Relaxed structures from a DFT study of one CO molecule in amorphous TiSi2O6

They can include metastable forms, forms that only their symmetry keeps from distorting, and reference structures, such as a clean host or a free molecule. Many lattices were held, and may come from another functional. Learned potentials proposed many of the starting structures, and made any amorphous part.

A cell of the film with one added CO (1 C, 73 O, 24 Si and 12 Ti atoms), relaxed in r2SCAN+rVV10:
110
Lattice="11.7657 0.1765 -0.2044 0.1759 11.9293 0.0032 -0.2019 0.0015 11.8138" pbc="T T T"
O 9.066 7.599 0.089
O 11.676 0.541 0.403
Si 7.575 8.257 0.432
O 7.024 2.332 0.56
O 10.137 10.553 0.651
O 3.497 2.392 0.761
O 9.718 2.539 0.896
Si 4.862 7.311 1.091
O 6.496 7.297 1.161
O 4.367 8.843 1.202
O 7.605 9.641 1.247
Ti 11.533 2.125 1.286
Ti 3.124 10.132 1.372
Si 8.318 2.075 1.504
O 8.334 5.236 1.716
O 8.26 0.454 1.835
Ti 8.886 10.692 1.916
O 1.625 9.345 2.048
Si 2.827 2.907 2.137
O 2.585 4.525 2.098
O 4.328 6.466 2.342
O 1.405 2.212 2.358
O 3.847 11.398 2.431
C 7.848 5.508 2.7
O 8.063 2.817 2.925
O 11.236 8.387 2.929
Si 2.99 5.804 2.982
O 1.792 6.894 3.035
O 10.884 1.579 3.088
Si 1.096 8.34 3.195
O 3.961 2.601 3.26
O 6.507 10.771 3.616
O 9.139 9.838 3.698
O 9.05 7.233 3.924
Si 10.061 8.457 4.036
Ti 4.71 11.155 3.983
O 6.264 1.749 4.414
Si 7.797 2.22 4.397
O 3.343 5.352 4.484
Si 10.506 1.139 4.57
Si 4.689 2.106 4.609
O 4.059 9.625 4.607
O 8.847 1.01 4.711
O 1.381 9.006 4.663
Ti 7.42 6.641 4.763
Ti 7.48 9.996 4.866
O 11.237 11.537 4.877
O 4.075 0.659 5.02
O 5.924 5.58 5.013
O 6.805 8.325 4.97
O 8.074 3.414 5.462
Si 4.521 4.935 5.515
O 10.702 8.719 5.524
O 4.598 3.319 5.67
O 10.993 2.051 5.841
Ti 0.304 10.015 5.863
Ti 3.079 9.258 6.125
O 6.871 11.09 6.215
O 8.315 6.193 6.255
O 1.862 10.566 6.526
O 2.531 7.62 6.723
Ti 8.494 4.485 6.831
O 8.596 9.47 6.871
O 4.074 5.496 6.957
O 10.266 4.295 7.291
O 1.417 5.326 7.434
O 4.313 9.638 7.359
Si 2.76 6.237 7.54
Ti 10.147 8.602 7.599
Si 7.594 10.571 7.58
Ti 10.905 2.248 7.672
O 10.826 6.968 7.688
O 11.52 9.926 7.684
O 7.206 4.42 8.084
Ti 11.612 5.365 8.103
O 11.388 0.562 8.171
O 8.427 11.7 8.349
O 9.249 2.157 8.437
O 6.556 9.906 8.593
Si 4.967 9.783 8.824
O 0.286 3.05 8.989
Si 0.277 10.905 8.983
O 3.048 6.5 9.113
O 1.872 10.906 9.151
Si 8.475 1.036 9.328
O 9.454 8.607 9.303
Si 6.999 5.277 9.438
O 5.65 6.142 9.392
O 8.288 6.274 9.571
O 4.447 11.115 9.581
O 4.539 8.531 9.73
O 7.086 1.676 9.828
Si 4.361 6.944 9.934
O 0.139 5.218 10.104
Si 2.99 11.523 10.146
O 11.374 10.73 10.208
O 2.737 1.192 10.257
Si 8.522 7.714 10.269
Si 0.7 3.71 10.48
O 2.335 3.73 10.505
O 9.301 0.525 10.624
O 4.848 2.768 10.557
O 7.067 8.426 10.644
O 6.997 4.242 10.668
Si 6.428 2.736 10.863
Si 3.311 2.527 10.978
Si 10.618 11.571 11.371
O 4.164 6.654 11.515
O 2.692 10.863 11.588
O 0.101 3.03 11.789

A cell of the film with one added CO (1 C, 73 O, 24 Si and 12 Ti atoms), relaxed in r2SCAN+rVV10:
110
Lattice="11.7657 0.1765 -0.2044 0.1759 11.9293 0.0032 -0.2019 0.0015 11.8138" pbc="T T T"
O 8.963 7.467 0.287
O 11.708 0.542 0.448
Si 7.555 8.353 0.363
O 7.091 2.166 0.505
O 10.223 10.492 0.54
O 3.524 2.416 0.743
O 9.768 2.599 0.882
O 6.343 7.512 1
Si 4.717 7.488 1.061
O 4.202 9.011 1.166
O 7.606 9.759 1.15
Ti 11.573 2.159 1.286
Ti 2.878 10.211 1.364
Si 8.388 2.063 1.475
Ti 8.995 10.67 1.809
O 8.439 0.444 1.852
O 6.586 4.878 1.855
O 1.455 9.306 2.026
Si 2.876 2.962 2.118
O 2.706 4.588 2.061
O 1.433 2.318 2.358
O 4.264 6.681 2.376
O 3.496 11.473 2.492
C 7.007 5.485 2.71
O 8.065 2.836 2.863
O 11.126 8.337 2.913
Si 2.983 5.877 2.979
O 1.701 6.867 3.035
O 10.926 1.616 3.069
O 3.999 2.619 3.245
Si 0.98 8.3 3.195
O 9.026 9.787 3.589
O 6.237 10.898 3.572
O 8.971 7.162 3.845
Si 9.95 8.41 4.017
Ti 4.455 11.206 3.98
Si 7.811 2.301 4.363
Si 10.507 1.166 4.536
O 6.278 1.836 4.454
O 3.34 5.415 4.478
Si 4.697 2.156 4.622
Ti 7.36 10.042 4.617
O 8.854 1.098 4.684
O 1.26 8.973 4.658
O 3.947 9.655 4.682
Ti 7.403 6.661 4.757
O 11.158 11.531 4.809
O 6.794 8.365 4.905
O 5.91 5.592 5.037
O 4.068 0.722 5.065
O 8.092 3.524 5.392
Si 4.497 4.978 5.524
O 10.525 8.774 5.498
O 4.543 3.364 5.681
O 11.03 2.056 5.804
Ti 0.163 9.988 5.828
O 8.314 6.228 6.242
Ti 2.961 9.273 6.189
O 7.368 10.917 6.176
O 1.735 10.577 6.482
O 2.418 7.615 6.737
Ti 8.492 4.53 6.817
O 4.097 5.578 6.96
O 10.254 4.25 7.283
O 1.482 5.246 7.447
Si 2.751 6.252 7.548
O 8.57 9.033 7.476
O 4.153 9.648 7.471
Ti 10.895 2.242 7.627
O 10.888 6.859 7.573
O 11.514 9.896 7.683
Si 7.734 10.41 7.683
Ti 10.243 8.475 7.879
O 11.396 0.554 8.078
O 7.202 4.479 8.075
Ti 11.653 5.286 8.072
O 9.229 2.087 8.37
O 8.618 11.528 8.429
O 6.437 10.141 8.546
Si 4.917 9.81 8.88
Si 0.3 10.917 8.908
O 0.298 3.022 8.966
O 3.07 6.553 9.105
O 1.895 10.938 9.07
Si 8.529 0.955 9.307
Si 7.035 5.216 9.506
O 5.654 6.031 9.611
O 8.33 6.196 9.688
O 9.958 8.264 9.675
O 7.09 1.524 9.763
O 4.72 8.481 9.758
O 4.387 11.053 9.763
Si 4.364 6.927 9.981
O 0.166 5.194 10.074
O 2.722 1.214 10.243
O 11.435 10.793 10.158
Si 2.913 11.544 10.17
Si 0.743 3.692 10.447
Si 8.717 7.578 10.434
O 4.893 2.699 10.538
O 2.382 3.74 10.465
O 7.365 8.545 10.544
O 9.375 0.589 10.642
O 7.107 4.078 10.638
Si 6.477 2.599 10.819
Si 3.343 2.531 10.957
Si 10.693 11.599 11.342
O 3.98 6.743 11.547
O 2.433 10.945 11.587
O 0.16 3.008 11.757

A cell of the film with one added CO (1 C, 73 O, 24 Si and 12 Ti atoms), relaxed in r2SCAN+rVV10:
110
Lattice="11.7657 0.1765 -0.2044 0.1759 11.9293 0.0032 -0.2019 0.0015 11.8138" pbc="T T T"
O 9.012 7.502 0.324
O 11.728 0.543 0.446
Si 7.561 8.317 0.403
O 7.058 2.135 0.517
O 10.193 10.535 0.557
O 3.522 2.396 0.743
O 9.747 2.589 0.887
Si 4.761 7.445 1.049
O 6.387 7.458 1.086
O 4.206 8.963 1.136
O 7.575 9.764 1.122
Ti 11.559 2.161 1.269
Ti 2.887 10.162 1.389
Si 8.357 2.089 1.49
Ti 8.941 10.693 1.807
O 8.397 0.469 1.898
O 2.649 4.576 2.026
Si 2.856 2.956 2.102
O 1.435 9.309 2.084
O 1.418 2.304 2.34
O 4.225 6.643 2.325
O 3.537 11.457 2.467
O 8.03 2.918 2.846
Si 2.946 5.864 2.937
O 11.07 8.268 2.928
O 1.665 6.848 3.043
O 10.927 1.596 3.051
O 3.978 2.642 3.237
Si 0.928 8.269 3.213
O 8.987 9.778 3.574
O 6.228 10.905 3.638
O 8.83 7.166 3.885
Si 9.879 8.39 4.012
Ti 4.438 11.231 3.994
Si 7.8 2.36 4.343
O 6.282 1.845 4.423
O 3.34 5.412 4.43
Si 10.494 1.157 4.514
Si 4.708 2.19 4.599
O 8.843 1.153 4.66
O 1.187 8.928 4.689
O 3.872 9.686 4.668
Ti 7.387 10.126 4.697
O 5.959 5.644 4.832
O 11.089 11.503 4.795
Ti 7.378 6.79 4.978
O 4.059 0.768 5.058
O 6.788 8.493 5.144
O 8.075 3.555 5.412
Si 4.561 5.035 5.417
O 10.445 8.753 5.497
O 4.621 3.429 5.634
O 11.055 2.025 5.782
Ti 0.104 9.971 5.829
Ti 2.937 9.328 6.209
O 7.421 11.029 6.237
O 8.273 6.247 6.42
O 1.666 10.596 6.475
O 4.202 5.686 6.846
O 2.464 7.667 6.799
Ti 8.533 4.497 6.859
O 10.314 4.244 7.23
O 1.562 5.242 7.363
O 4.164 9.793 7.429
Si 2.829 6.252 7.502
O 8.564 9.063 7.498
Ti 10.93 2.213 7.602
O 10.941 6.852 7.566
O 11.483 9.868 7.692
Si 7.754 10.45 7.728
Ti 10.226 8.447 7.886
O 11.406 0.526 8.068
O 7.294 4.378 8.153
Ti -0.037 5.097 8.204
O 9.261 2.097 8.351
O 8.655 11.532 8.498
O 6.444 10.182 8.575
O 0.34 2.998 8.921
Si 4.913 9.842 8.857
Si 0.283 10.886 8.916
O 3.15 6.429 9.076
O 1.878 10.886 9.094
Si 8.559 0.992 9.321
Si 7.087 5.18 9.544
O 5.741 6.049 9.527
O 4.699 8.457 9.633
O 9.938 8.242 9.677
O 7.117 1.562 9.759
O 8.399 6.126 9.762
O 4.368 11.023 9.813
Si 4.432 6.901 9.922
O 0.205 5.174 10.007
O 11.395 10.794 10.162
Si 2.884 11.497 10.203
O 2.679 1.168 10.269
Si 0.751 3.668 10.413
O 4.876 2.629 10.52
O 2.388 3.705 10.456
Si 8.725 7.543 10.472
O 7.326 8.444 10.572
O 9.4 0.652 10.662
O 7.044 4.085 10.715
O 1.206 8.081 10.652
Si 6.455 2.583 10.835
Si 3.33 2.486 10.956
Si 10.687 11.621 11.352
O 4.091 6.725 11.495
C 0.938 7.425 11.543
O 2.401 10.898 11.62
O 0.134 3.004 11.718

A cell of the film with one added CO (1 C, 73 O, 24 Si and 12 Ti atoms), relaxed in r2SCAN+rVV10:
110
Lattice="11.7657 0.1765 -0.2044 0.1759 11.9293 0.0032 -0.2019 0.0015 11.8138" pbc="T T T"
O 9.119 7.554 0.159
O 11.749 0.471 0.423
Si 7.617 8.194 0.493
O 7.078 2.239 0.558
O 10.171 10.521 0.663
O 3.538 2.337 0.775
O 9.783 2.495 0.894
Si 4.917 7.27 1.095
O 4.382 8.796 1.179
O 7.632 9.623 1.24
Ti 11.589 2.063 1.289
O 6.546 7.259 1.262
Ti 3.102 10.043 1.4
Si 8.378 2.06 1.514
O 8.321 0.44 1.898
Ti 8.916 10.665 1.922
Si 2.862 2.865 2.139
O 2.594 4.477 2.083
O 1.603 9.279 2.113
O 4.298 6.444 2.313
O 1.448 2.162 2.373
O 3.827 11.351 2.416
O 8.138 2.881 2.892
O 11.182 8.27 2.946
Si 2.984 5.762 2.961
O 10.941 1.494 3.078
O 1.755 6.811 3.063
Si 1.048 8.248 3.226
O 4 2.586 3.262
O 9.111 9.773 3.7
O 6.476 10.77 3.676
O 8.912 7.16 3.895
Si 9.986 8.359 4.033
Ti 4.67 11.132 3.98
O 6.338 1.794 4.384
Si 7.863 2.292 4.367
O 3.384 5.324 4.457
Si 10.54 1.089 4.562
Si 4.762 2.11 4.597
O 3.996 9.614 4.619
O 8.881 1.06 4.707
O 1.32 8.899 4.704
O 5.995 5.58 4.908
Ti 7.412 6.751 4.947
Ti 7.501 10.067 4.92
O 11.178 11.453 4.88
O 4.154 0.661 5.021
O 6.791 8.416 5.157
O 8.137 3.485 5.441
Si 4.592 4.942 5.459
O 10.627 8.608 5.524
O 4.678 3.332 5.653
O 11.076 1.985 5.823
Ti 0.248 9.928 5.867
Ti 3.068 9.266 6.17
O 6.992 11.161 6.287
O 8.327 6.258 6.408
O 1.797 10.536 6.514
Ti 8.578 4.494 6.846
O 2.59 7.628 6.811
O 4.182 5.543 6.896
O 8.627 9.432 6.942
O 10.348 4.246 7.258
O 1.518 5.277 7.41
O 4.328 9.733 7.353
Si 2.85 6.201 7.542
Ti 10.152 8.504 7.635
Si 7.665 10.558 7.648
Ti 10.975 2.175 7.652
O 10.905 6.892 7.708
O 11.509 9.839 7.69
O 11.435 0.483 8.137
O 7.334 4.325 8.126
Ti -0.059 5.119 8.281
O 9.331 2.11 8.443
O 8.544 11.631 8.437
O 6.578 9.923 8.631
Si 4.987 9.775 8.826
O 0.367 2.971 8.956
Si 0.289 10.826 8.973
O 3.159 6.367 9.124
O 1.884 10.809 9.155
O 5.766 6.099 9.33
O 9.486 8.499 9.345
Si 8.557 1.012 9.36
Si 7.081 5.193 9.467
O 4.582 8.458 9.642
O 8.383 6.156 9.67
O 4.446 11.043 9.67
O 7.149 1.637 9.813
Si 4.475 6.876 9.903
O 0.202 5.124 10.085
O 11.365 10.701 10.197
Si 2.967 11.426 10.19
O 2.708 1.094 10.314
Si 8.57 7.617 10.338
Si 0.764 3.617 10.458
O 2.398 3.646 10.491
O 0.926 7.979 10.466
O 4.88 2.61 10.554
O 9.361 0.543 10.681
O 6.971 4.174 10.701
O 7.096 8.303 10.694
Si 6.456 2.648 10.873
Si 3.34 2.428 10.991
C 1.175 7.447 11.439
Si 10.662 11.541 11.39
O 4.317 6.609 11.489
O 2.621 10.748 11.613
O 0.165 2.937 11.764

A cell of the film with one added CO (1 C, 73 O, 24 Si and 12 Ti atoms), relaxed in r2SCAN+rVV10:
110
Lattice="11.7657 0.1765 -0.2044 0.1759 11.9293 0.0032 -0.2019 0.0015 11.8138" pbc="T T T"
O 8.844 7.607 0.32
Si 7.429 8.48 0.347
O 11.714 0.49 0.467
O 7.106 2.055 0.524
O 10.188 10.48 0.504
O 3.442 2.303 0.682
O 9.77 2.608 0.867
Si 4.598 7.721 0.979
O 6.218 7.699 1.043
O 7.507 9.937 1.037
Ti 11.562 2.138 1.25
O 4.081 9.215 1.288
C 5.906 4.652 1.355
Ti 2.666 10.308 1.427
Si 8.408 2.067 1.498
Ti 8.958 10.678 1.77
O 8.499 0.459 1.924
O 2.631 4.574 1.914
Si 2.835 2.952 2.031
O 6.738 5.121 1.969
O 4.043 6.754 2.126
O 1.284 9.315 2.077
O 1.391 2.337 2.338
O 3.298 11.622 2.492
O 8.059 2.894 2.844
Si 2.855 5.894 2.804
O 1.527 6.817 2.945
O 10.953 8.242 2.908
O 10.908 1.593 3.036
O 3.978 2.669 3.155
Si 0.811 8.243 3.187
O 8.876 9.744 3.52
O 6.093 10.957 3.601
O 8.724 7.14 3.863
Ti 4.303 11.293 3.941
Si 9.765 8.367 3.992
Si 7.774 2.384 4.346
O 3.305 5.481 4.294
O 6.243 1.901 4.408
Si 10.453 1.149 4.492
Si 4.663 2.232 4.548
O 3.716 9.739 4.583
Ti 7.282 10.15 4.617
O 8.809 1.179 4.677
O 1.077 8.865 4.679
O 10.995 11.474 4.739
O 5.888 5.675 4.803
O 4.003 0.822 5.022
Ti 7.293 6.817 4.982
O 6.695 8.529 5.109
Si 4.467 5.083 5.341
O 8.028 3.589 5.409
O 10.322 8.738 5.476
O 4.52 3.48 5.564
Ti 11.759 10.12 5.588
O 11.038 2.001 5.761
Ti 2.846 9.393 6.162
O 7.489 11.035 6.151
O 8.204 6.272 6.416
O 1.542 10.628 6.407
O 4.088 5.732 6.763
Ti 8.466 4.528 6.866
O 2.423 7.757 6.852
O 10.246 4.246 7.24
O 1.459 5.314 7.304
O 4.098 9.994 7.298
Si 2.744 6.294 7.475
O 8.45 9.025 7.515
Ti 10.886 2.207 7.573
O 10.836 6.846 7.621
O 11.402 9.862 7.657
Si 7.737 10.475 7.665
Ti 10.129 8.449 7.9
Ti 11.674 5.274 8.012
O 11.376 0.527 8.062
O 7.207 4.433 8.15
O 9.219 2.083 8.336
O 6.372 10.381 8.465
O 8.7 11.492 8.455
Si 4.908 9.781 8.678
O 0.314 2.99 8.863
Si 0.25 10.87 8.87
O 4.921 8.212 9.005
O 1.849 10.834 9.026
O 3.085 6.377 9.055
Si 8.568 0.943 9.299
Si 7.034 5.132 9.602
O 9.845 8.275 9.693
O 7.107 1.448 9.76
O 5.608 5.842 9.798
O 8.267 6.182 9.793
Si 4.405 6.915 9.805
O 4.269 10.6 9.915
O 0.251 5.135 10.004
O 11.404 10.762 10.132
O 2.882 1.016 10.173
Si 2.87 11.352 10.174
Si 0.774 3.607 10.362
O 2.409 3.565 10.35
Si 8.598 7.613 10.466
O 7.218 8.557 10.513
O 9.427 0.63 10.636
O 4.929 2.616 10.552
O 7.191 3.962 10.688
Si 6.506 2.502 10.839
Si 3.372 2.383 10.9
O 3.953 7.253 11.318
Si 10.697 11.58 11.329
O 2.243 10.902 11.586
O 0.166 2.926 11.664
